FeK3O3 in C2/m, (001) slab, terminated by a half-occupied layer of K, with K beneath
functional: r2SCAN+U
remark: The ionisation energy lies outside the usual range, so it may be wrong
γ_surf: 0.53 J/m2

anatase (titania), Al–Y complex (Al_{Ti}–Y_{Ti})
functional: r2SCAN
metastable charge-state transition level (-/0) referenced to the VBM: 0.51 eV
metastable charge-state transition level (2-/-) referenced to the VBM: 0.43 eV

Sn2MgO5 in Cmcm, antisite Mg on the Sn sublattice (Mg_{Sn})
functional: r2SCAN with HSE06 band edges
remark: further charges may be stable
charge-state transition level (-/0) referenced to the VBM: 1.78 eV
charge-state transition level (-/0) under the CBM: 1.82 eV
charge-state transition level (2-/-) referenced to the VBM: 2.20 eV
charge-state transition level (2-/-) under the CBM: 1.40 eV

B2 FeCo in Pm-3m, dilute Te solute
functional: r2SCAN
remark: it replaces Fe; with a chemical potential of -0.43 eV for the replaced atom
solution enthalpy referenced to the pure solute element: 1.65 eV